| Compound | Symmetry | System | Theory | Result | experiment |
|---|---|---|---|---|---|
| Sr2FeTiO6 | I4/m | - | r²SCAN | crystallographic density D$_{x}$ 5.33 g/cm³; energy above the convex hull of competing phases 35 meV atom⁻¹; cohesive energy 5.83 eV atom⁻¹ | - |
| NaLiCdSiSe4 | Pc | - | r²SCAN+rVV10 | crystallographic density D$_{x}$ 3.93 g/cm³; energy above the convex hull of competing phases 34 meV atom⁻¹; cohesive energy 3.37 eV atom⁻¹ | - |
| ScZr$_{4}$Ge$_{3}$ | I4/mcm, no. 140 | - | r²SCAN | crystallographic density D$_{x}$ 6.66 g/cm³; energy above the convex hull of competing phases 68 meV atom⁻¹; cohesive energy 5.62 eV atom⁻¹; Fermi-level density of states 0.55 per eV per atom | - |
| Zr$_{4}$V$_{4}$Ge$_{3}$Si | P4mm, no. 99 | - | r²SCAN | crystallographic density D$_{x}$ 6.65 g/cm³; energy above the convex hull of competing phases 4 meV atom⁻¹; cohesive energy 5.58 eV atom⁻¹; Fermi-level density of states 0.35 per eV per atom | - |
| LuYO$_{2}$(O$_{2}$) | P2$_{1}$/m, no. 11 | - | r²SCAN+rVV10 | crystallographic density D$_{x}$ 7.28 g/cm³; energy above the convex hull of competing phases 5 meV atom⁻¹; cohesive energy 6.63 eV atom⁻¹ | - |
| BaBi4Ti4O15 | Cmc21 | - | r²SCAN | crystallographic density D$_{x}$ 7.45 g/cm³; energy above the convex hull of competing phases 13 meV atom⁻¹; cohesive energy 5.53 eV atom⁻¹ | BaBi4Ti4O15 (bismuth layer structure): density 7.473 g/cm³ (theoretical (X-ray) density) |
| RbLiSn$_{2}$ | P-1, no. 2 | - | r²SCAN+rVV10 | crystallographic density D$_{x}$ 4.19 g/cm³; energy above the convex hull of competing phases 80 meV atom⁻¹; cohesive energy 2.64 eV atom⁻¹ | - |
| Ac$_{11}$Cr$_{4}$ThN$_{20}$ | P4, no. 75 | - | r²SCAN | crystallographic density D$_{x}$ 9.15 g/cm³; energy above the convex hull of competing phases 32 meV atom⁻¹; cohesive energy 5.61 eV atom⁻¹; Fermi-level density of states 0.16 per eV per atom | - |
| CaSnN2 | R-3m | - | r²SCAN+rVV10 | crystallographic density D$_{x}$ 5.98 g/cm³; energy above the convex hull of competing phases -129 meV atom⁻¹; cohesive energy 4.52 eV atom⁻¹ | - |
| NiPtP$_{4}$ | P2$_{1}$/c, no. 14 | - | r²SCAN | crystallographic density D$_{x}$ 7.15 g/cm³; energy above the convex hull of competing phases 29 meV atom⁻¹; cohesive energy 4.57 eV atom⁻¹ | - |
| NaCaPr$_{6}$Ni$_{16}$In$_{16}$ | C2/m, no. 12 | - | GGA-PBEsol | crystallographic density D$_{x}$ 7.77 g/cm³; energy above the convex hull of competing phases 56 meV atom⁻¹; Fermi-level density of states 0.64 per eV per atom | - |
| Ti$_{3}$TaNi$_{12}$ | P-6m2, no. 187 | - | r²SCAN | crystallographic density D$_{x}$ 9.24 g/cm³; energy above the convex hull of competing phases 14 meV atom⁻¹; cohesive energy 5.29 eV atom⁻¹; Fermi-level density of states 0.25 per eV per atom | - |
| TaIr$_{7}$ | P4/mmm, no. 123 | no spin | r²SCAN | crystallographic density D$_{x}$ 21.79 g/cm³; cohesive energy 7.54 eV atom⁻¹; Fermi-level density of states 0.797 per eV per atom | - |
| SrY$_{4}$Si$_{3}$O$_{13}$ | P-3, no. 147 | - | r²SCAN | crystallographic density D$_{x}$ 4.66 g/cm³; energy above the convex hull of competing phases -7 meV atom⁻¹; cohesive energy 6.87 eV atom⁻¹ | - |
| Li$_{3}$SiTe$_{3}$ | P-31m, no. 162 | - | r²SCAN+rVV10 | crystallographic density D$_{x}$ 3.72 g/cm³; energy above the convex hull of competing phases 125 meV atom⁻¹; cohesive energy 3.13 eV atom⁻¹ | - |
| Na$_{6}$(CO$_{3}$)$_{2}$S | P-1, no. 2 | - | r²SCAN | crystallographic density D$_{x}$ 2.15 g/cm³; cohesive energy 4.43 eV atom⁻¹ | - |
| Sr$_{4}$Co$_{3}$IO$_{12}$ | R-3, no. 148 | - | r²SCAN+U | crystallographic density D$_{x}$ 5.70 g/cm³; energy above the convex hull of competing phases 64 meV atom⁻¹ | - |
| Hg$_{4}$Se$_{3}$S | I-42m, no. 121 | - | r²SCAN+rVV10 | crystallographic density D$_{x}$ 7.91 g/cm³; energy above the convex hull of competing phases 31 meV atom⁻¹; cohesive energy 1.99 eV atom⁻¹; Fermi-level density of states 0.01 per eV per atom | - |
| AgIn5Te4Se4 | P-42m | - | r²SCAN+rVV10 | crystallographic density D$_{x}$ 5.65 g/cm³; energy above the convex hull of competing phases 11 meV atom⁻¹; cohesive energy 3.16 eV atom⁻¹ | - |
| Rb$_{5}$Ba$_{3}$WSb$_{3}$O$_{16}$ | P1, no. 1 | - | r²SCAN | crystallographic density D$_{x}$ 4.95 g/cm³; energy above the convex hull of competing phases 26 meV atom⁻¹; cohesive energy 4.69 eV atom⁻¹ | - |
| Li$_{4}$Ba$_{6}$Sr$_{6}$Ag$_{2}$Sc$_{6}$Hf$_{3}$O$_{24}$Te$_{6}$ | Immm, no. 71 | - | r²SCAN | crystallographic density D$_{x}$ 5.97 g/cm³; energy above the convex hull of competing phases 39 meV atom⁻¹; cohesive energy 5.79 eV atom⁻¹ | - |
| MoPt$_{3}$ | C2/m, no. 12 | - | r²SCAN | crystallographic density D$_{x}$ 18.62 g/cm³; energy above the convex hull of competing phases 0 meV atom⁻¹; cohesive energy 5.99 eV atom⁻¹; Fermi-level density of states 0.56 per eV per atom | - |
| YAlBr$_{6}$ | P-1, no. 2 | - | r²SCAN | crystallographic density D$_{x}$ 3.41 g/cm³; energy above the convex hull of competing phases 12 meV atom⁻¹; cohesive energy 3.66 eV atom⁻¹ | - |
| Sr$_{6}$PtTi$_{5}$O$_{18}$ | P-3, no. 147 | - | r²SCAN | crystallographic density D$_{x}$ 5.77 g/cm³; energy above the convex hull of competing phases -1 meV atom⁻¹; cohesive energy 6.20 eV atom⁻¹ | - |